Calculated properties

orthorhombic distrontium germanide (space group Pnma, no. 62), carriers: holes
functional: HSE06 without spin-orbit coupling, averaged at 300 K, over all directions
direction-averaged hole mass m<sub>h</sub>* from HSE06 without SOC: 0.534 mₑ

breyite (calcium metasilicate) (space group P-1, no. 2)
functional: HSE06
theoretical direct gap E<sub>g</sub>^dir: 6.59 eV

NiZr<sub>2</sub>N<sub>2</sub> (space group I4/mmm, no. 139)
functional: r²SCAN
shear modulus of elasticity: 139 GPa
Young's modulus: 349 GPa

Ba3CeS7 (space group Imm2)
functional: r2SCAN's bands fitted to HSE06's (with spin-orbit coupling)
SOC-included HSE06 gap of the input bands: 1.91 eV

ordered GeSe<sub>0.875</sub>S<sub>0.125</sub> (space group P-1, no. 2)
functional: r2SCAN+rVV10
shear modulus of elasticity: 20 GPa
Young's modulus: 50 GPa

SrPtCd (space group Pnma)
functional: r²SCAN
shear modulus of elasticity: 26 GPa
Young's modulus: 68 GPa

pilsenite (Bi<sub>4</sub>Te<sub>3</sub>), (0001) facet
functional: r2SCAN+D4
E<sub>surf</sub>: 0.18 J m⁻²

Zr<sub>3</sub>In(10-10) surface (space group P6<sub>3</sub>/mmc, no. 194)
functional: r²SCAN
E<sub>surf</sub>: 1.63 J m⁻²

PbSc<sub>4</sub>Te<sub>3</sub> (space group I4/mmm, no. 139)
functional: r²SCAN
magnetic moment: 0.00 μ_B/atom

ZrGeTe<sub>4</sub> (space group Cmc2<sub>1</sub>, no. 36)
functional: r2SCAN+D4
shear modulus of elasticity: 18 GPa
Young's modulus: 44 GPa

cubic magnesium germanide
functional: DD-RSH-CAM with spin-orbit coupling
theoretical E<sub>g</sub>^dir − E<sub>g</sub> (DD-RSH-CAM): 1.32 eV

LiLa<sub>2</sub>Sn<sub>6</sub> (space group Cmmm, no. 65)
functional: r²SCAN
shear modulus of elasticity: 33 GPa
Young's modulus: 82 GPa